DFT results

| Crystal | Symmetry | Theory | Remark | E_f [eV/atom] | lab value |
|---|---|---|---|---|---|
| NiCo4 | I4/mmm, no. 139 | DFT-PBEsol | - | 0.01 | - |
| ordered Ba0.5Sr0.5In2O4 | P1, no. 1 | DFT-PBEsol | - | -1.92 | - |
| Sr2Ni3 | P-3m1, no. 164 | DFT-HSE06 | - | 0.00 | - |
| ordered SnS1.25Te0.75 | P3m1, no. 156 | rev-vdW-DF2 | - | -0.30 | - |
| Tl2TaSCl5 | I4mm, no. 107 | LAK | doubtful: it includes the strain energy of another functional's geometry | -1.52 | - |
| Pd4Ag3Sn2 | C2/m, no. 12 | DFT-HSE06 | - | -0.44 | - |
| SnH3Br | Pmn21 | PET-MAD-S 1.6+D3(BJ) (machine-learned potential) | - | -0.07 | - |
| Mn2Al2Si | P-3m1 | DFT-PBEsol | - | -0.25 | - |
| SrSnS3 | Cmcm, no. 63 | r2SCAN+SOC | - | -1.26 | - |
| SbPSe4 | P-1, no. 2 | rev-vdW-DF2 | - | -0.08 | - |
| Mg2SiO4 | I4/mmm | MACE-MPA-0 (machine-learned potential) | - | -2.59 | Mg2SiO4 (Pnma): formation enthalpy -2174 kJ/mol (298 K) |
| Zr4CuNi | I422, no. 97 | DFT-HSE06 | - | -0.15 | - |
| Li5PS | P4/mmm, no. 123 | DFT (LDA) | - | -1.01 | - |
| In2SSe2 | R3m | r2SCAN+D3(BJ) | - | -0.71 | - |
| MoNi2Ag | P4/mmm, no. 123 | DFT-HSE06 | doubtful: it includes the strain energy of another functional's geometry | 0.22 | - |
| Fe9Co2Ni | P4/mmm | DFT-r2SCAN | - | -0.11 | - |
| Rb4NaInLi2Te4 | I-42m, no. 121 | DFT-PBEsol | - | -0.85 | - |
| FeIn3 | P4_2/mnm, no. 136 | r2SCAN+rVV10 | doubtful: a missing or small moment may come from starting with too little spin, or none | 0.14 | - |
| SrTiSb2 | R-3m, no. 166 | DFT-HSE06 | doubtful: it includes the strain energy of another functional's geometry | -0.76 | - |
| Mg3Cu4In | I4/mmm | DFT-PBEsol | - | -0.08 | - |
| FeV2InN | P4/mmm | DFT-PBEsol | - | -0.44 | - |
| Sn4Ge10SiC | P1, no. 1 | PET-OMAD-S (machine-learned potential) | - | 0.16 | - |
| CuHg2InS4 | Pmn2_1, no. 31 | MACE-MPA-0+D3(BJ) (machine-learned potential) | - | -0.38 | - |
| V6WPd | I4/mmm | SevenNet-0 (machine-learned potential) | - | -0.11 | - |